Computed values

formula, space group, case, method, remark, result
clean monoclinic HfO2(-111) surface, -, "O atom (bonded to C and Si, and to Hf of the surface) of intact adsorbed SiMe3(OMe), at a coverage of 0.76/nm²", r²SCAN ΔSCF on r²SCAN+rVV10 geometries, "its lab check passed, but had no case like this", "O 1s binding energy (referenced to the vacuum level of the adsorbate-free surface, calibrated to one measured line) 538.28 eV; XPS chemical shift of O 1s from the substrate component 2.80 eV; O 1s XPS shift due to initial-state effects, measured from the substrate's own peak 1.58 eV; relaxation contribution to the O 1s chemical shift with respect to the substrate peak 1.22 eV"
Si(110):H (1 H per top Si), -, "etch step (*Si)(*SiH)2SiF + HF(g) + H2O(g) → (*Si)(*SiH)SiF2 + *SiH2 + H2O(g) (HF breaking the Si-Si chain bond, with H2O as the proton's relay), A_cell = 1.25 nm²", transition-state theory on HSE06-D3(BJ)//r²SCAN+rVV10 with a ωB97M-V cluster correction, r2SCAN+rVV10 missed its lab check on barriers; a lower path may exist, log₁₀ of the surface reaction rate constant k (s⁻¹) from the adsorbed state at 25 °C -22.9; log₁₀ of the surface reaction rate constant k (s⁻¹) from the adsorbed state at 250 °C -8.4; log₁₀ of the surface reaction rate constant k (s⁻¹) from the adsorbed state at 600 °C -0.6
ferroelectric orthorhombic Hf0.5Zr0.5O2 (space group Pca21) with 1.56% of the anion sites occupied by Se, -, "zero external stress, one Hf16Zr16O63Se SQS supercell, one domain, index 1 for the long axis and 3 for the polar axis, pointing along P relative to fluorite", HSE, not checked against measurements, "piezoelectric tensor component d33 -1.7 pm/V; piezoelectric tensor component d31 -4.1 pm/V; piezoelectric tensor component d32 -1.7 pm/V; piezoelectric tensor component d15 -2.7 pm/V; piezoelectric tensor component d24 6.6 pm/V; substrate-clamped piezoelectric response d33,f along c -3.40 pm/V"
alpha-quartz SiO2, P3221, "Hf on Si's site next to Hf on Si's site, charge +1, spin 1/2, about C1 symmetry, nucleus: O with 1 Si at 1.62 Å and 1 Hf at 1.93 Å, 2.47 Å from the atom with the most spin", r²SCAN on HSE06 geometries, -, e²qQ/h for ¹⁷O -2.35 MHz; spin-up minus spin-down electron count in the atom's Voronoi cell 0.094 electrons
AlN(10-10) with one NH2 on each top Al and one H on each top N, -, "recoil ejection of Al(NH2) from the surface, Al(NH2) launched as a whole with 17.25 eV along the outward normal, its Al having 3 bonds to surface N and lying 2.49 Å below the outermost atom, 0.93 nm² surface cell, T = 0 K, single trajectory", r²SCAN molecular dynamics, -, "mag. moment on the Al(NH2) (atomic spheres, 62.3 fs) 0.26 μ_B; mag. moment on the Al(NH2) (atomic spheres, 78.66 fs) 0.04 μ_B; mag. moment on the Al(NH2) (atomic spheres, 94.94 fs) 0.00 μ_B"
elementary step SiH(CH3)3* → SiH(CH3)2* + CH3* on Mo(110) at an Si precoverage of 10.7 nm⁻², -, slab cell with a surface area of 1.12 nm², rev-vdW-DF2, -, "silicon-carbon distance in the activated complex (bond being broken) 2.44 angstrom; ν‡ (magnitude of the imaginary frequency, fixed slab) 116 cm⁻¹; net Bader charge on the adsorbate in the activated complex -0.03 e; zero-point energy contribution to the forward activation barrier -0.05 eV"
C on N's site with added H near the interface of Si3N4 on the polar faces of GaN, -, "in the GaN, 3.9 Å away from interface 1 with Si3N4, gallium face (0001)", HISS, one site in one model; not checked against measurements, "reaction energy ΔE of passivation by atom exchange with H2 molecules, for a Fermi level in the middle of the GaN band gap (ΔE < 0 if exothermic) -0.38 eV"
monoclinic zirconia, -, "Ga-C pair (Ga_Zr–C_O), charge +2, spin 1/2, on the O site with 3 Zr at a mean 2.09 Å, about C1 symmetry, nucleus: O with 1 C at 1.34 Å and 2 Zr at 2.10 to 2.40 Å, 1.34 Å from the atom with the most spin", PBEsol on HSE06 geometries, -, isotropic part of the ¹⁷O hyperfine tensor -4.47 MHz; anisotropic ¹⁷O hyperfine coupling constant b (A∥ = a + 2b) -18.6 MHz; e²qQ/h for ¹⁷O -6.83 MHz; spin-up minus spin-down electron count in the atom's Voronoi cell 0.112 electrons
amorphous In-Zn oxide (In:Zn = 2:1), -, "Zn atom (bonded to 4 O at 1.90 to 2.05 Å), defect-free, quenched sample 5", HSE06 on r²SCAN geometries, such values missed their lab check; a learned potential made the glass, ⁶⁷Zn quadrupolar coupling constant C_Q -13.2 MHz
amorphous Ga-Zn oxide (Ga:Zn = 1:5), -, "O atom (bonded to 1 Ga and 3 Zn at 1.84 to 2.09 Å), defect-free, quenched sample 6", r²SCAN, "such values missed their lab check; a learned potential made the glass; the sign means little, as η is near 1", electric quadrupole coupling constant C_Q of the O-17 nucleus 3.12 MHz; electric-field-gradient (EFG) asymmetry η 0.90
an O vacancy with added 2 H near the interface of HfO2/SiO2 on Si(001) (model 2), -, "0.0 Å into the Si from interface 1, the upper (001) face of Si against SiO2", HSE, one site in one model; not checked against measurements, "reaction energy ΔE for passivation with a reservoir of H2 molecules (Fermi level in the middle of the silicon band gap, negative when exothermic) -0.21 eV"
"S/4H-SiC(11-20) at 14.9 S per nm², starting from the bare surface", -, "reaction S(g) → S(surface), 1.07 nm² slab cell", r²SCAN+rVV10, "this method missed its lab check on metals; a rebuilt layer, which a real surface needn't reach", mean reaction energy between zero coverage and this coverage -3.83 eV
HCOOH* → HCOO* + H* on Ru(10-15) precovered with 1.2 dmbd nm⁻², -, "1.69 nm² cell, dmbd: 2,3-dimethylbutadiene", RPBE//rev-vdW-DF2, any barrier to entering the layer is left out, saddle-point energy with respect to the gaseous reactant -0.19 eV
3C-gallium phosphide, -, "Sb incorporated on the Ga sublattice (Sb_Ga), overall spin moment 1 μB when the defect charge is +1, 0 μB when it is 0", HSE, such values missed their lab check, "E(q = +1, Req of q = 0) − E(q = +1, Req of q = +1) 0.32 eV; Huang-Rhys parameter for charge state +1, from the relaxed geometry of charge state 0 35; effective vibrational energy ħΩ of the charge +1 state along the +1/0 configuration coordinate 9 meV; E(q = 0, Req of q = +1) − E(q = 0, Req of q = 0) 0.25 eV; Huang-Rhys parameter for charge state 0, from the relaxed geometry of charge state +1 19; effective vibrational energy ħΩ of the charge 0 state along the +1/0 configuration coordinate 12 meV"
rutile tin dioxide, -, "Sb-N pair (Sb_Sn–N_O), lowest formation energy configuration for each q", HSE, not checked against measurements, "P_min (q = 0), lowest principal value of the elastic dipole tensor Pij (P > 0 for expansion) -1.1 eV; middle principal value of the elastic dipole tensor Pij at q = 0 (positive = expands the crystal) -1.1 eV; largest eigenvalue of the defect force-dipole tensor at charge 0 (positive when the defect expands the lattice) 0.1 eV"
amorphous In-Ga-Zn-O (In:Ga:Zn = 1:1:2), -, "Zn atom (bonded to 4 O at 1.91 to 2.06 Å) (the higher in coupling of 2 such), sample 7, generated by quenching, no defect introduced", r²SCAN, such values missed their lab check; a learned potential made the glass, ⁶⁷Zn quadrupolar coupling constant C_Q 31.1 MHz; electric-field-gradient (EFG) asymmetry η 0.34